DFT results

DFT-HSE06 run on HfZrO4 (Pc), Si on Hf's site, net spin 1 μB at charge -1 and 0 μB at charge -2 (remark: the host also self-traps holes; such values missed their lab check) finished: FWHM at 0 K of the luminescence from hole capture by a centre of charge -2 = 0.62 eV
DFT-r2SCAN run on α-Al₂O₃, Co_Al, spin-polarized, total moment 0 μB at charge state 0 and 1 μB at charge state -1, not the lowest-energy structure but a metastable one at charge state -1 (remark: a lower electronic state was found; such values missed their lab check) finished: emission bandwidth at 0 K for electron capture by a center of charge 0 = 0.79 eV, FWHM at 0 K of the luminescence from hole capture by a centre of charge -1 = 0.74 eV
HISS run on wurtzite GaN (P63mc), Cd on Ga's site next to a vacancy of Ga, net spin 2 μB at charge +2 and 1 μB at charge +1 (remark: the same atoms are lower as another defect; such values missed their lab check) finished: emission bandwidth at 0 K for electron capture by a center of charge +2 = 0.44 eV
HISS run on ZrSiO₄ (I4₁/amd, no. 141), Vac_Zr, total magnetic moment 1 μB for q = -3 and 0 μB for q = -4 (remark: one charge is never the lowest (negative U); such values missed their lab check) finished: emission bandwidth at 0 K for electron capture by a center of charge -3 = 0.71 eV
DFT-r2SCAN run on diamond (C), Hᵢ-Sn_C, total magnetic moment 1 μB for q = 0 and 0 μB for q = -1 (remark: the pair isn't bound at some charges; such values missed their lab check) finished: emission bandwidth at 0 K for electron capture by a center of charge 0 = 0.33 eV, FWHM at 0 K of the luminescence from hole capture by a centre of charge -1 = 0.28 eV
DFT-r2SCAN run on monoclinic HfO2 (P21/c), F on O's site next to Ti on Hf's site, on the O site with 3 Hf neighbours at a mean 2.08 Å, net spin 1 μB at charge 0 and 2 μB at charge -1 (remark: the host also self-traps holes; such values missed their lab check) finished: FWHM at 0 K of the luminescence from hole capture by a centre of charge -1 = 0.53 eV
DD-r²SCAN run on Si, Sb_Si-Bi_Si, total magnetic moment 0 μB for q = +2 and 1 μB for q = +1 (remark: the pair isn't bound at some charges; such values missed their lab check) finished: emission bandwidth at 0 K for electron capture by a center of charge +2 = 0.05 eV, FWHM at 0 K of the luminescence from hole capture by a centre of charge +1 = 0.06 eV
DD-r²SCAN run on GaP, Mo_Ga, total magnetic moment 2 μB for q = +1 and 1 μB for q = 0 (remark: such values missed their lab check) finished: emission bandwidth at 0 K for electron capture by a center of charge +1 = 0.12 eV, FWHM at 0 K of the luminescence from hole capture by a centre of charge 0 = 0.12 eV
DFT-HSE06 run on monoclinic ZrO2 (P21/c), interstitial C, net spin 0 μB at charge +4 and 1 μB at charge +3, in a metastable form at charge +4 (remark: one charge is never the lowest (negative U); such values missed their lab check) finished: emission bandwidth at 0 K for electron capture by a center of charge +4 = 0.47 eV
DD-r²SCAN run on hexagonal La2O3 (P-3m1), C on O's site, net spin 2 μB at charge +2 and 1 μB at charge +1 (remark: one charge is never the lowest (negative U); the host also self-traps holes; such values missed their lab check) finished: FWHM at 0 K of the luminescence from hole capture by a centre of charge +1 = 0.45 eV